Calculated properties

* carbon (C) in Fd-3m, no. 227, B_i at the Lomer dislocation, Burgers vector 1/2⟨110⟩, line along ⟨110⟩, glide plane (001), core structure: 5/7 ring, one defect per 10.1 Å of line: r2SCAN (remark: the crystal between the cell's cores is strongly sheared) distance from B to its nearest atom (in the bulk, charge -1) 1.59 Å, Löwdin charge of B (in the bulk, charge -1) -0.04 e, Hirshfeld moment of B (in the bulk, charge -1) 0.01 μB